Simulation summary

GeSnC2 (R3m), (11-20) surface, 3.4 Å film
functional: WC
density of states N(E) averaged over approximately E_F ± 0.2 eV: 0.393 states/eV per atom

α-titanium
functional: AM05
density of states N(E) averaged over approximately E_F ± 0.2 eV: 1.090 states/eV per atom
mean magnitude of the group velocity on the Fermi surface: 2.715 10⁵ m/s

NiCo2Si6 (P-3m1, #164), (11-20) facet, 3.8 Å thick
functional: rev-vdW-DF2
density of states N(E) averaged over approximately E_F ± 0.2 eV: 0.490 states/eV per atom

AlGaCoRu (P4mm, #99), (110) facet, 6.3 Å thick
functional: DFT-PBE
density of states N(E) averaged over approximately E_F ± 0.2 eV: 1.117 states/eV per atom